{"compound": "Li2IBr", "space_group": "P4/mmm", "method": "DFT-LDA", "remark": "doubtful: the cell and its end members may not have kept one structure", "energy of mixing from LiBr and LiI in the Fm-3m structure [meV/atom]": 28.51}
{"compound": "cubic ordered LiI0.25Br0.75", "space_group": "No. 221", "method": "r2SCAN meta-GGA", "remark": "doubtful: it includes the strain energy of another functional's geometry", "energy of mixing from LiBr and LiI in the Fm-3m structure [meV/atom]": 22.54}
{"compound": "cubic ordered LiI0.75Br0.25", "space_group": "No. 221", "method": "vdW-DF", "remark": "doubtful: it includes the strain energy of another functional's geometry", "energy of mixing from LiBr and LiI in the Fm-3m structure [meV/atom]": 16.02}